Calculations on tetragonal NbRuN2 (P4/mmm) with DFT-PBE yield a theoretical density of 8.849 g/cm3, a mean nearest-neighbor separation of 2.158 Å, a cell length a of 3.107 Å, a c-axis length of 4.316 Å and an average nearest-neighbor distance at the 6-coordinate Ru site of 2.184 Å.

With DFT-PBE, we obtain for orthorhombic ZrHfSi2O8 (Pmmm) a theoretical density of 5.842 g/cm3, a mean nearest-neighbor separation of 1.910 Å, a cell length a of 2.983 Å, a cell parameter along the b axis of 6.507 Å, a c-axis length of 6.646 Å and an average nearest-neighbor distance at the 6-coordinate Si site of 1.920 Å.

Calculations on tetragonal Ti2Nb3N5 (I4/mmm) with DFT-PBEsol yield a theoretical density of 7.337 g/cm3, a mean nearest-neighbor separation of 2.129 Å, a cell length a of 3.053 Å, a c-axis length of 21.58 Å and an average nearest-neighbor distance at the 6-coordinate Nb site of 2.175 Å.

Experiment gives CuSO4 (chalcocyanite, Pnma) a density of 3.89 g/cm³ (calculated from the cell, X-ray cell). With DFT-PBE, we obtain for tetragonal CuSO4 (copper sulphate) (I-4) a theoretical density of 3.173 g/cm3, a mean nearest-neighbor separation of 1.572 Å, a cell length a of 5.584 Å, a c-axis length of 5.358 Å and an average nearest-neighbor distance at the 4-coordinate Cu site of 1.965 Å.

With PBE+D3(BJ), we obtain for trigonal WReS2Se2 (P3m1) a theoretical density of 8.937 g/cm3, a mean nearest-neighbor separation of 2.443 Å, a cell length a of 3.187 Å, a c-axis length of 12.50 Å and an average nearest-neighbor distance at the 6-coordinate Re site of 2.473 Å.

When GaAs (zincblende, F-43m) is measured, the density is 5.36 g/cm³. With DFT-PBE, we obtain for GaAs (P63/mmc) a theoretical density of 6.048 g/cm3, a mean nearest-neighbor separation of 2.709 Å, a cell length a of 3.764 Å, a c-axis length of 6.471 Å and a shortest distance between gallium and a neighbouring atom of 2.709 Å.

With DFT-PBE, we obtain for cubic InScCs2F6 (Fm-3m) a theoretical density of 4.231 g/cm3, a mean nearest-neighbor separation of 2.370 Å, a cell length a of 9.462 Å and an average F-site bond length (first coordination sphere) of 2.041 Å.

With r²SCAN+D3(BJ), we obtain for trigonal NbSeS (P-3m1) a theoretical density of 5.426 g/cm3, a mean nearest-neighbor separation of 2.533 Å, a cell length a of 3.392 Å, a c-axis length of 25.06 Å and an average nearest-neighbor distance at the 6-coordinate Nb site of 2.534 Å.

Measurements on PbSe (Fm-3m) find a density of 8.274 g/cm³ (NaCl type, 300 K) and a = 6.124 Å (halite, 298 K). With DFT (r2SCAN), we obtain for rock-salt lead(II) selenide a theoretical density of 8.057 g/cm3, a mean nearest-neighbor separation of 3.090 Å, a cell length a of 6.179 Å and an average nearest-neighbor distance at the 6-coordinate Pb site of 3.090 Å.

Calculations on tetragonal HfBa2Si2O8 (P4bm) with DFT (LDA) yield a theoretical density of 5.577 g/cm3, a mean nearest-neighbor separation of 1.816 Å, a cell length a of 8.680 Å, a c-axis length of 5.038 Å and an average Hf-site bond length (first coordination sphere) of 1.861 Å.

Calculations on ZrSnO4 (I-4m2) with DFT-PBEsol yield a theoretical density of 5.372 g/cm3, a mean nearest-neighbor separation of 2.058 Å and a cell length a of 3.962 Å.

Experimentally, unstrained Cu (fcc, Fm-3m) has a density of 8.9 g/cm³ (298 K). With DFT-PBEsol, we obtain for Cu (Fm-3m) (+1% biaxial strain in the (001) plane) a theoretical density of 9.296 g/cm3, a mean nearest-neighbor separation of 2.514 Å, a minimum distance from Cu to its nearest neighbors of 2.514 Å and a longest Cu bond length in the first coordination shell of 2.541 Å.